Relaxed structures from a DFT study of the reaction Si2Cl6 → SiCl3* + SiCl3* (dissociative adsorption; SiCl3 = trichlorosilyl) on bare MgO(100)

They can include metastable forms and reference structures, such as a clean host or a free molecule. Learned potentials proposed many of the starting structures, and made any amorphous part.

A slab (Cl6Mg48O48Si2), relaxed in r2SCAN+rVV10 with the first 32 atoms held:
104
Lattice="11.8655 0 0 0 11.8655 0 0 0 22.5" pbc="T T F"
O 1.464 1.476 6
O 4.431 1.476 6
O 7.397 1.476 6
O 10.364 1.476 6
Mg 2.948 2.96 6.04
Mg 5.915 2.96 6.04
Mg 8.881 2.96 6.04
Mg 11.847 2.96 6.04
O 1.464 4.442 6
O 4.431 4.442 6
O 7.397 4.442 6
O 10.364 4.442 6
Mg 2.948 5.926 6.04
Mg 5.915 5.926 6.04
Mg 8.881 5.926 6.04
Mg 11.847 5.926 6.04
O 1.464 7.408 6
O 4.431 7.408 6
O 7.397 7.408 6
O 10.364 7.408 6
Mg 2.948 8.892 6.04
Mg 5.915 8.892 6.04
Mg 8.881 8.892 6.04
Mg 11.847 8.892 6.04
O 1.464 10.375 6
O 4.431 10.375 6
O 7.397 10.375 6
O 10.364 10.375 6
Mg 2.948 11.859 6.04
Mg 5.915 11.859 6.04
Mg 8.881 11.859 6.04
Mg 11.847 11.859 6.04
Mg 7.402 4.447 8.013
Mg 1.467 1.475 8.122
Mg 4.417 1.462 8.114
Mg 7.403 1.471 8.133
Mg 10.373 1.469 8.121
O 2.95 2.957 8.116
O 5.944 2.989 8.14
O 11.844 2.96 8.118
Mg 1.465 4.44 8.119
Mg 4.427 4.447 8.133
Mg 10.359 4.442 8.148
O 2.948 5.927 8.115
O 11.842 5.927 8.118
Mg 1.465 7.412 8.119
Mg 4.424 7.418 8.121
Mg 7.396 7.404 8.148
Mg 10.37 7.415 8.124
O 2.944 8.897 8.11
O 5.915 8.889 8.118
O 8.882 8.887 8.118
O 11.849 8.894 8.114
Mg 1.466 10.376 8.114
Mg 4.43 10.377 8.123
Mg 7.395 10.376 8.119
Mg 10.367 10.375 8.12
O 2.946 11.856 8.114
O 5.913 11.861 8.116
O 8.882 11.859 8.114
O 11.852 11.854 8.11
O 8.853 2.988 8.164
O 5.943 5.898 8.164
O 8.854 5.899 8.17
O 10.397 1.442 10.201
O 1.469 1.476 10.234
O 4.416 1.461 10.207
O 7.388 1.489 10.195
Mg 5.832 2.876 10.185
Mg 2.941 2.958 10.231
Mg 11.863 2.955 10.209
O 1.464 4.443 10.234
O 4.444 4.433 10.195
O 10.348 4.448 10.221
Mg 2.933 5.928 10.206
Mg 11.864 5.927 10.206
O 1.463 7.409 10.231
O 4.396 7.442 10.201
O 7.403 7.393 10.22
O 10.392 7.437 10.228
Mg 2.941 8.9 10.199
Mg 5.911 8.908 10.209
Mg 8.882 8.908 10.206
Mg 11.854 8.899 10.202
O 1.465 10.376 10.231
O 4.431 10.379 10.234
O 7.399 10.374 10.234
O 10.364 10.374 10.231
Mg 8.883 11.843 10.206
Mg 2.946 11.856 10.207
Mg 5.913 11.852 10.23
Mg 11.856 11.852 10.199
Mg 8.975 2.854 10.309
Mg 5.809 6.02 10.308
Mg 8.978 6.022 10.307
O 7.336 4.379 10.835
Si 7.346 4.389 12.49
Cl 8.919 2.801 12.86
Cl 5.756 5.961 12.859
Cl 8.801 5.845 13.042
Cl 6.119 0.87 13.342
Cl 3.827 3.162 13.341
Si 5.858 2.901 13.646
Cl 6.231 3.274 15.618

A slab (Cl6Mg48O48Si2), relaxed in r2SCAN+rVV10 with the first 32 atoms held:
104
Lattice="11.8655 0 0 0 11.8655 0 0 0 22.5" pbc="T T F"
O 1.464 1.476 6
O 4.431 1.476 6
O 7.397 1.476 6
O 10.364 1.476 6
Mg 2.948 2.96 6.04
Mg 5.915 2.96 6.04
Mg 8.881 2.96 6.04
Mg 11.847 2.96 6.04
O 1.464 4.442 6
O 4.431 4.442 6
O 7.397 4.442 6
O 10.364 4.442 6
Mg 2.948 5.926 6.04
Mg 5.915 5.926 6.04
Mg 8.881 5.926 6.04
Mg 11.847 5.926 6.04
O 1.464 7.408 6
O 4.431 7.408 6
O 7.397 7.408 6
O 10.364 7.408 6
Mg 2.948 8.892 6.04
Mg 5.915 8.892 6.04
Mg 8.881 8.892 6.04
Mg 11.847 8.892 6.04
O 1.464 10.375 6
O 4.431 10.375 6
O 7.397 10.375 6
O 10.364 10.375 6
Mg 2.948 11.859 6.04
Mg 5.915 11.859 6.04
Mg 8.881 11.859 6.04
Mg 11.847 11.859 6.04
Mg 1.465 1.476 8.118
Mg 4.432 1.477 8.12
Mg 7.397 1.478 8.122
Mg 10.363 1.477 8.121
O 2.947 2.958 8.119
O 5.916 2.961 8.125
O 8.878 2.961 8.125
O 11.848 2.958 8.119
Mg 1.464 4.442 8.118
Mg 4.432 4.442 8.122
Mg 7.397 4.443 8.126
Mg 10.363 4.443 8.122
O 2.947 5.927 8.119
O 5.916 5.924 8.125
O 8.878 5.924 8.125
O 11.848 5.927 8.119
Mg 1.465 7.409 8.119
Mg 4.432 7.408 8.121
Mg 7.397 7.407 8.122
Mg 10.363 7.408 8.121
O 2.947 8.892 8.119
O 5.914 8.893 8.118
O 8.882 8.892 8.118
O 11.847 8.892 8.119
Mg 1.465 10.375 8.119
Mg 4.431 10.375 8.118
Mg 7.397 10.375 8.117
Mg 10.364 10.375 8.119
O 2.948 11.858 8.12
O 5.914 11.858 8.119
O 8.882 11.858 8.118
O 11.848 11.858 8.12
O 1.465 1.476 10.241
O 4.428 1.471 10.241
O 7.397 1.471 10.235
O 10.367 1.471 10.241
Mg 2.947 2.961 10.196
Mg 5.912 2.957 10.213
Mg 8.883 2.957 10.213
Mg 11.848 2.96 10.197
O 1.465 4.443 10.241
O 4.425 4.443 10.228
O 10.37 4.443 10.228
Mg 2.947 5.925 10.197
Mg 5.911 5.928 10.213
Mg 8.883 5.928 10.213
Mg 11.848 5.924 10.197
O 1.464 7.409 10.241
O 4.428 7.414 10.241
O 7.398 7.414 10.235
O 10.367 7.414 10.241
Mg 2.947 8.892 10.198
Mg 5.916 8.894 10.196
Mg 8.879 8.893 10.195
Mg 11.848 8.892 10.198
O 1.465 10.375 10.241
O 4.431 10.375 10.241
O 7.397 10.375 10.239
O 10.363 10.375 10.241
Mg 2.947 11.858 10.198
Mg 5.915 11.857 10.195
Mg 8.879 11.857 10.195
Mg 11.848 11.858 10.198
O 7.397 4.442 10.279
Cl 5.501 2.77 13.128
Cl 9.289 2.767 13.13
Cl 5.503 6.116 13.128
Cl 9.289 6.114 13.13
Si 6.219 4.442 14.047
Si 8.571 4.441 14.048
Cl 5.553 4.441 15.969
Cl 9.235 4.441 15.971

A slab (Cl6Mg48O48Si2), relaxed in r2SCAN+rVV10 with the first 32 atoms held:
104
Lattice="11.8655 0 0 0 11.8655 0 0 0 22.5" pbc="T T F"
O 1.464 1.476 6
O 4.431 1.476 6
O 7.397 1.476 6
O 10.364 1.476 6
Mg 2.948 2.96 6.04
Mg 5.915 2.96 6.04
Mg 8.881 2.96 6.04
Mg 11.847 2.96 6.04
O 1.464 4.442 6
O 4.431 4.442 6
O 7.397 4.442 6
O 10.364 4.442 6
Mg 2.948 5.926 6.04
Mg 5.915 5.926 6.04
Mg 8.881 5.926 6.04
Mg 11.847 5.926 6.04
O 1.464 7.408 6
O 4.431 7.408 6
O 7.397 7.408 6
O 10.364 7.408 6
Mg 2.948 8.892 6.04
Mg 5.915 8.892 6.04
Mg 8.881 8.892 6.04
Mg 11.847 8.892 6.04
O 1.464 10.375 6
O 4.431 10.375 6
O 7.397 10.375 6
O 10.364 10.375 6
Mg 2.948 11.859 6.04
Mg 5.915 11.859 6.04
Mg 8.881 11.859 6.04
Mg 11.847 11.859 6.04
Mg 7.393 4.438 8.002
O 8.881 0 8.12
Mg 1.474 1.473 8.122
Mg 4.42 1.466 8.131
Mg 10.375 1.463 8.117
O 2.951 2.963 8.123
O 11.836 2.96 8.115
Mg 1.476 4.432 8.123
Mg 10.371 4.439 8.135
O 2.956 5.926 8.12
O 11.841 5.925 8.116
Mg 1.468 7.411 8.118
Mg 4.418 7.42 8.117
Mg 7.394 7.416 8.135
Mg 10.382 7.428 8.109
O 2.942 8.886 8.107
O 5.916 8.88 8.114
O 8.881 8.886 8.116
O 11.85 8.895 8.107
Mg 1.468 10.378 8.112
Mg 4.428 10.384 8.122
Mg 7.387 10.386 8.123
Mg 10.366 10.379 8.118
O 2.94 11.85 8.104
O 5.918 11.862 8.123
O 11.841 11.853 8.107
Mg 7.381 1.473 8.156
O 5.951 2.996 8.175
O 8.854 2.993 8.164
Mg 4.428 4.426 8.156
O 5.948 5.899 8.164
O 8.854 5.899 8.16
O 4.396 1.441 10.173
O 1.44 1.459 10.193
O 7.417 1.512 10.233
O 10.384 1.453 10.232
Mg 0.008 2.947 10.201
Mg 8.977 2.86 10.248
O 1.458 4.446 10.226
O 10.345 4.439 10.23
O 4.468 4.462 10.233
Mg 0.009 5.927 10.199
Mg 2.932 5.921 10.208
Mg 5.814 6.023 10.247
Mg 8.998 6.042 10.223
O 1.466 7.407 10.23
O 4.408 7.43 10.231
O 7.394 7.389 10.23
O 10.4 7.445 10.2
Mg 2.941 8.901 10.198
Mg 5.903 8.919 10.201
Mg 8.883 8.919 10.199
Mg 11.859 8.904 10.194
O 1.459 10.369 10.226
O 4.415 10.351 10.193
O 7.401 10.368 10.226
O 10.362 10.377 10.23
Mg 2.939 11.849 10.214
Mg 8.876 11.842 10.208
Mg 11.856 11.852 10.198
Mg 2.92 2.935 10.308
Mg 5.808 2.852 10.338
Mg 5.89 11.831 10.306
O 7.474 4.515 10.89
Si 7.639 4.682 12.491
Cl 5.387 0.015 12.93
Cl 2.969 2.437 12.929
Cl 9.072 6.116 12.905
Si 5.147 2.193 12.998
Cl 8.44 3.004 13.312
Cl 5.96 5.486 13.308
Cl 5.402 2.45 15.076

A slab (Cl6Mg48O48Si2), relaxed in r2SCAN+rVV10 with the first 32 atoms held:
104
Lattice="11.8655 0 0 0 11.8655 0 0 0 22.5" pbc="T T F"
O 1.464 1.476 6
O 4.431 1.476 6
O 7.397 1.476 6
O 10.364 1.476 6
Mg 2.948 2.96 6.04
Mg 5.915 2.96 6.04
Mg 8.881 2.96 6.04
Mg 11.847 2.96 6.04
O 1.464 4.442 6
O 4.431 4.442 6
O 7.397 4.442 6
O 10.364 4.442 6
Mg 2.948 5.926 6.04
Mg 5.915 5.926 6.04
Mg 8.881 5.926 6.04
Mg 11.847 5.926 6.04
O 1.464 7.408 6
O 4.431 7.408 6
O 7.397 7.408 6
O 10.364 7.408 6
Mg 2.948 8.892 6.04
Mg 5.915 8.892 6.04
Mg 8.881 8.892 6.04
Mg 11.847 8.892 6.04
O 1.464 10.375 6
O 4.431 10.375 6
O 7.397 10.375 6
O 10.364 10.375 6
Mg 2.948 11.859 6.04
Mg 5.915 11.859 6.04
Mg 8.881 11.859 6.04
Mg 11.847 11.859 6.04
Mg 7.393 4.438 8.003
O 8.881 0.001 8.12
Mg 1.473 1.473 8.122
Mg 4.421 1.466 8.131
Mg 10.375 1.463 8.117
O 2.951 2.963 8.123
O 11.835 2.96 8.115
Mg 1.476 4.432 8.122
Mg 10.371 4.439 8.135
O 2.956 5.926 8.12
O 11.841 5.925 8.116
Mg 1.468 7.411 8.118
Mg 4.418 7.42 8.117
Mg 7.394 7.415 8.135
Mg 10.383 7.428 8.109
O 2.942 8.886 8.106
O 5.915 8.88 8.114
O 8.88 8.886 8.115
O 11.85 8.895 8.107
Mg 1.468 10.378 8.112
Mg 4.428 10.384 8.122
Mg 7.387 10.386 8.122
Mg 10.366 10.379 8.117
O 2.94 11.85 8.104
O 5.918 11.862 8.123
O 11.841 11.853 8.107
Mg 7.381 1.473 8.156
O 5.95 2.996 8.175
O 8.854 2.993 8.164
Mg 4.428 4.426 8.156
O 5.948 5.899 8.164
O 8.854 5.899 8.16
O 4.396 1.441 10.173
O 1.44 1.46 10.193
O 7.417 1.512 10.233
O 10.384 1.454 10.231
Mg 0.008 2.948 10.201
Mg 8.977 2.86 10.247
O 1.458 4.446 10.226
O 10.345 4.439 10.23
O 4.468 4.462 10.233
Mg 0.01 5.928 10.199
Mg 2.932 5.921 10.208
Mg 5.814 6.024 10.247
Mg 8.998 6.042 10.223
O 1.467 7.407 10.23
O 4.408 7.43 10.231
O 7.394 7.389 10.23
O 10.4 7.445 10.2
Mg 2.941 8.901 10.198
Mg 5.903 8.918 10.201
Mg 8.883 8.919 10.199
Mg 11.859 8.904 10.194
O 1.459 10.369 10.226
O 4.415 10.35 10.192
O 7.401 10.368 10.225
O 10.362 10.377 10.23
Mg 2.939 11.849 10.213
Mg 8.875 11.842 10.208
Mg 11.856 11.852 10.198
Mg 2.92 2.935 10.306
Mg 5.808 2.852 10.339
Mg 5.89 11.831 10.305
O 7.474 4.515 10.89
Si 7.639 4.683 12.49
Cl 5.384 0.012 12.93
Cl 2.966 2.433 12.928
Cl 9.072 6.118 12.905
Si 5.143 2.19 12.997
Cl 8.438 3.004 13.312
Cl 5.96 5.486 13.307
Cl 5.398 2.446 15.075
